Simulation summary

Q: What does r2SCAN-L give for Ga at the Ir position (site 1 of 2) in Nb-Ir compound NbIr [Pmma] (1 out of 12) (remark: doubtful: the average over energy may be far from the value at the Fermi level itself, and can even change the other way)?
A: The DOS within ~0.4 eV of EF is 0.813 states/eV per atom.

Q: What does hybrid DFT (HSE06) give for Au at the Ag position in Sr-Ag compound Sr7Ag3 [P6_3mc] (1 out of 12)?
A: The DOS within ~0.4 eV of EF is 0.709 states/eV per atom.

Q: What does HSE12 give for MgAgF4 [P21/c]?
A: The DOS within ~0.4 eV of EF is 0.208 states/eV per atom.

Task: estimate the SG4 result for a neutral Sr-on-Ca antisite in Sr2CaCu2 [P4/mbm] (30-atom cell).
Answer: DOS within ~0.4 eV of EF 0.650 states/eV per atom

Q: What does vdW-DF3-opt2 give for Au substituting for Ag (site 1 of 2) in Pt3Ag4 [R3] (1 in 16)?
A: The DOS within ~0.4 eV of EF is 0.667 states/eV per atom.

Task: estimate the r2SCAN+rVV10 result for Ag at the Ni position (site 1 of 5) in V-Ni-Ga compound VNi14Ga [P4/mmm] (1 out of 28) (remark: doubtful).
Answer: DOS within ~0.4 eV of EF 0.958 states/eV per atom, spin polarization around the Fermi energy -61.19 %, cell spin magnetic moment 11.65 μB and highest spin moment of any atom 0.940 μB

Task: estimate the DFT-PBEsol result for P at the N position (site 4 of 4) in Nb5Ta3C4N4 [Cm] (1 out of 12).
Answer: DOS within ~0.4 eV of EF 0.393 states/eV per atom

Task: estimate the AM05 result for Ru3Co2RhAl6 [Cmmm].
Answer: DOS within ~0.4 eV of EF 0.574 states/eV per atom and mixing energy relative to RuCoAl2 and RuRhAl2 in the P4/mmm structure 7.785 meV/atom

Task: estimate the DFT-PBEsol result for neutral antisite Ti on the Al sublattice in titanium aluminum oxide (Ti2AlO) [P6_3/mmc] (32-atom host supercell).
Answer: DOS within ~0.4 eV of EF 0.560 states/eV per atom

Task: estimate the DFT (r2SCAN) result for neutral antisite Al on the Ga sublattice in Co-Ga-Al compound Co3GaAl3 [R-3m] (28-atom host supercell).
Answer: DOS within ~0.4 eV of EF 0.400 states/eV per atom, spin polarization around the Fermi energy 26.57 %, cell spin magnetic moment 4.198 μB and highest spin moment of any atom 0.425 μB

Task: estimate the DFT-PBEsol result for PdNF [P-1].
Answer: DOS within ~0.4 eV of EF 0.295 states/eV per atom

Q: What does PBEsol+SOC give for Ni5O8 [C2/m] (remark: not the ground state)?
A: The DOS within ~0.4 eV of EF is 0.400 states/eV per atom, the highest spin moment of any atom is 1.312 μB and the largest single-atom μ_orb (magnitude) is 0.136 μB.

Q: What does SG4 give for a neutral missing Al atom in vanadium aluminum carbide (V6Al2C) [Immm] (36-atom host supercell)?
A: The DOS within ~0.4 eV of EF is 0.823 states/eV per atom.

Task: estimate the DFT (LDA) result for V substituting for W (next to 8 W) in Ta4W5 [I4/mmm] (1 in 15).
Answer: DOS within ~0.4 eV of EF 0.726 states/eV per atom

Task: estimate the DFT-PBEsol result for a neutral Sn vacancy in TaFe2Sn [Fm-3m] (32-atom cell) (remark: not the ground state).
Answer: DOS within ~0.4 eV of EF 0.674 states/eV per atom, spin polarization around the Fermi energy 43.42 %, cell spin magnetic moment 4.031 μB and highest spin moment of any atom 0.493 μB

Q: What does r2SCAN+rVV10 give for Zr at the Ti position (13-fold site) in Ti-Mn-Au compound Ti4MnAu3 [P4/mmm] (12.5% Zr-doped)?
A: The DOS within ~0.4 eV of EF is 0.722 states/eV per atom, the spin polarization around the Fermi energy is 9.36 % and the highest spin moment of any atom is 0.815 μB.